According to r²SCAN+rVV10, a shorted FeCAP made of (001)-oriented Pca21 Hf0.5Zr0.5O2 and (111)-oriented, tantalum-terminated TaN electrodes (8 cation planes thick, ordered alloy, rock-salt TaN strained to fit the film, abrupt single-domain model, polarization counted from cubic fluorite, with 1 O removed for each outermost cation at its top interface, polarized toward the top interface) (remark: not checked against measurements) has a mean out-of-plane polar cation-anion offset in the bulk of 0.29 Å.
At the r²SCAN+rVV10 level, a shorted MIM capacitor with a wurtzite Al0.75Sc0.25N(0001) dielectric and V(110) electrodes (8 cation planes thick, ordered alloy with zigzag chains of the rarer cation, bcc V strained to fit the film, single domain) (remark: not checked against measurements) shows a mean out-of-plane polar cation-anion offset in the bulk of 0.55 Å.